Crystal; Symmetry; System; Functional; Result
rhombohedral Sr2AgO2F; R-3m, rhombohedral; conduction electrons; HSE06 + SOC; "Seebeck coefficient at 900 K (doping 1e+18 per cm³) -617 μV/K; Seebeck coefficient at 900 K (doping 1e+19 per cm³) -420 μV/K; Seebeck coefficient at 900 K (doping 1e+20 per cm³) -231 μV/K; Seebeck coefficient at 900 K (doping 1e+21 per cm³) -102 μV/K"
rhombohedral MgZnSe2; R3m, rhombohedral; -; r2SCAN+rVV10; "mean on site force constant (Mg) 111 N/m; mean on site force constant (Zn) 90 N/m; mean on site force constant (Se) 127 N/m"
BaZnOTe; P63mc; -; r2SCAN and r2SCAN+rVV10; "refractive indices for light polarised (across c) 2.518; refractive indices for light polarised (along c) 2.118"
apatite-type Ba2La3Si3O12F; -; -; r2SCAN; "mean phonon frequency (Ba) 109 cm-1; mean phonon frequency (La) 133 cm-1; mean phonon frequency (Si) 585 cm-1; mean phonon frequency (O) 442 cm-1; mean phonon frequency (F) 216 cm-1"
triclinic Li4As2O7; P-1, triclinic; -; r2SCAN; highest polar longitudinal frequency 956 cm-1
Hf3SnO8; P2; -; r2SCAN; "switching barrier upper bound 75.9 meV/atom; polar well depth upper bound 32.6 meV/atom; non-polar reference's energy above the crystal 32.6 meV/atom"
monoclinic Ca2TaMoO6; C2/m, monoclinic; -; r2SCAN+U and HSE06; "electronic permittivity 4.82; ionic permittivity 19.3; refractive index 2.19; birefringence 0.041; reflectance below the gap 0.140; electronic polarisability 16.6 Å³ per formula unit"
rhombohedral Sc4HfN4; R-3m, rhombohedral; -; PBEsol + SOC; "resistivity rise at 300 K 0.48 % per K; resistivity at 77 K 1.2 μΩ cm; resistivity of 8nm wire along best of three axes at 300 K 29 μΩ cm; current weighted mean free path at 300 K 7.5 nm; Drude lifetime at 300 K 15 fs; electronic thermal conductivity by Wiedemann Franz at 300 K 31 W/(m K)"